Calculated properties

crystal	space group	case	method	remark	result
Al2 As2 Ga1 P1	Imm2, No. 44	ε_biax = -3% in the (100) plane	GFN1-xTB (tight binding)	-	strain energy per atom 15.97 meV per atom; mean in-plane normal stress in the tension-positive convention -3.886 GPa
Sb2 Se2 Te1	R3m, No. 160	+3.6% [11-20]/[0001] shear strain	r2SCAN+D3(BJ)	-	strain energy per atom 2.206 meV per atom; shearing stress (τ) 0.665 GPa
Ti5Mg2	C2/m	+2.25% uniaxial strain along [010]	EAM (force field)	-	strain energy per atom 1.250 meV per atom; uniaxial stress σ (positive in tension) 0.985 GPa
C1 Ge3 Si2	Cm, No. 8	ε_biax = -1% in the (001) plane	PET-OMat-S (machine-learned potential)	-	strain energy per atom 2.271 meV per atom; mean in-plane normal stress in the tension-positive convention -1.979 GPa
Cu2 Mg1 Pd3	P-3m1, No. 164	ε_biax = +4.5% in the (10-10) plane	PET-OMAD-S (machine-learned potential)	-	strain energy per atom 31.85 meV per atom; mean in-plane normal stress in the tension-positive convention 7.887 GPa
Ba1 Pd1 S2	Cmcm, No. 63	ε_biax = -1% in the (001) plane	r²SCAN	-	strain energy per atom 1.930 meV per atom; mean in-plane normal stress in the tension-positive convention -1.115 GPa
hexagonal CdSe	-	under uniaxial strain of -1.2% in the [1-100] direction	MACE-MPA-0+D3(BJ) (machine-learned potential)	-	strain energy per atom 0.410 meV per atom; uniaxial stress σ (positive in tension) -0.374 GPa
wolframite-type FeWO4	-	ε_biax = +1.5% in the (001) plane	MACE-MPA-0 (machine-learned potential)	-	strain energy per atom 3.126 meV per atom; mean in-plane normal stress in the tension-positive convention 2.747 GPa
wurtzite GaAs	P6_3mc, No. 186	ε_biax = -1.5% in the (11-20) plane	PET-OMAD-S (machine-learned potential)	-	strain energy per atom 4.126 meV per atom; mean in-plane normal stress in the tension-positive convention -1.972 GPa
Al1 Lu4 Mg3	P4/mmm, No. 123	ε_biax = +2.4% in the (001) plane, all other strains zero	PET-OMat-S (machine-learned potential)	-	strain energy per atom 8.796 meV per atom; mean in-plane normal stress in the tension-positive convention 2.270 GPa
Sr2AlNbO6	Fm-3m	+3% biaxial strain in the (001) plane	r²SCAN	-	strain energy per atom 21.04 meV per atom; mean in-plane normal stress in the tension-positive convention 8.967 GPa
Ta3N5	Cmcm	+1% biaxial strain in the (100) plane	CHGNet 0.3.0 (machine-learned potential)	-	strain energy per atom 1.968 meV per atom; mean in-plane normal stress in the tension-positive convention 2.422 GPa
Al1 Ga1 In1 Sb3	Cm, No. 8	under uniaxial strain of -1.5% in the [001] direction	PBEsol	-	strain energy per atom 1.042 meV per atom; uniaxial stress σ (positive in tension) -0.715 GPa
Ni1 Os2 Pd1 Sn4 Ta4	I-4, No. 82	ε_biax = +1.5% in the (001) plane	PBEsol	-	strain energy per atom 7.134 meV per atom; mean in-plane normal stress in the tension-positive convention 3.939 GPa
antifluorite Mg2C	-	uniaxial ε_[111] = +2%, ε⊥ = 0	SCAN+rVV10	-	strain energy per atom 2.881 meV per atom; uniaxial stress σ (positive in tension) 3.396 GPa
Cd1 Mg4 O6 Zn1	C2, No. 5	under uniaxial strain of -1% in the [010] direction	PET-MAD-S 1.6 (machine-learned potential)	-	strain energy per atom 0.740 meV per atom; uniaxial stress σ (positive in tension) -2.462 GPa
Fe1 Ga4 Sc2 Sn2	I4/mmm, No. 139	ε_biax = -0.75% in the (001) plane	r²SCAN	-	strain energy per atom 1.125 meV per atom; mean in-plane normal stress in the tension-positive convention -1.313 GPa
Sn4Se3Te	-	sheet, +0.75% biaxial strain in its plane	PBEsol	-	strain energy per atom 1.029 meV per atom; average in-plane stress σ2D (+ tensile, − compressive) 0.468 N/m
C7H3ClN2O2	P-1, No. 2	uniaxial ε_[010] = +1.6%, ε⊥ = 0	r2SCAN+D3(BJ)	-	strain energy per atom 0.131 meV per atom; uniaxial stress σ (positive in tension) 0.186 GPa
Al1 In3 P2 Sb2	Amm2, No. 38	under uniaxial strain of -2% in the [100] direction	PET-OMAD-S (machine-learned potential)	-	strain energy per atom 2.458 meV per atom; uniaxial stress σ (positive in tension) -1.363 GPa
Heusler-type Mn3Si	-	ε_biax = +0.5% in the (001) plane	MACE-MPA-0 (machine-learned potential)	-	strain energy per atom 0.355 meV per atom; mean in-plane normal stress in the tension-positive convention 1.042 GPa
Fe3Si	Fm-3m	-1.2% uniaxial strain along [001]	PET-OMat-S (machine-learned potential)	-	strain energy per atom 0.840 meV per atom; uniaxial stress σ (positive in tension) -2.005 GPa
Ba1 La1 N1 O1	R3m, No. 160	ε_biax = -1.6% in the (0001) plane	MACE-MPA-0 (machine-learned potential)	-	strain energy per atom 5.705 meV per atom; mean in-plane normal stress in the tension-positive convention -2.921 GPa
Ni2SiO4 spinel	-	under uniaxial strain of -1% in the [111] direction	rigid-ion Morse (force field)	-	strain energy per atom 0.885 meV per atom; uniaxial stress σ (positive in tension) -2.985 GPa
Cd1 Hg3 Te4	I-42m, No. 121	ε_biax = -2% in the (100) plane	r2SCAN+rVV10	-	strain energy per atom 3.225 meV per atom; mean in-plane normal stress in the tension-positive convention -0.766 GPa
Ag1 Ti2	I4/mmm, No. 139	under uniaxial strain of +0.75% in the [100] direction	SevenNet-l3i5 (machine-learned potential)	-	strain energy per atom 0.157 meV per atom; uniaxial stress σ (positive in tension) 0.395 GPa
Co5Cu	P2/m	+3% biaxial strain in the (010) plane, other dimensions held	PBEsol	doubtful	strain energy per atom 27.89 meV per atom
I1 Te2	C2/m, No. 12	+6.75% [001]/[010] shear strain	r2SCAN+D3(BJ)	-	strain energy per atom 6.936 meV per atom; shearing stress (τ) 0.821 GPa
As1 Ba2 Cu2 P1	P-6m2, No. 187	ε_biax = +3% in the (10-10) plane, all other strains zero	r²SCAN	doubtful	strain energy per atom 17.35 meV per atom
Fe5B2Si	I4/mcm	+2.4% uniaxial strain along [100]	MACE-MPA-0 (machine-learned potential)	-	strain energy per atom 3.896 meV per atom; uniaxial stress σ (positive in tension) 5.333 GPa
Hf2 Mg1 Ni9	P4/mmm, No. 123	ε_biax = +0.8% in the (001) plane	r²SCAN	doubtful	strain energy per atom 1.193 meV per atom
Cu2 Gd1	Imma, No. 74	ε_biax = -1.5% in the (001) plane	SevenNet-l3i5 (machine-learned potential)	-	strain energy per atom 1.916 meV per atom; mean in-plane normal stress in the tension-positive convention -1.113 GPa